formula	symmetry	method	a-axis lattice constant [Å]	unit cell dimension b [Å]	c-axis length [Å]
Ta3Nb2TiC6	P-1	DFT-r2SCAN	3.150	5.446	8.321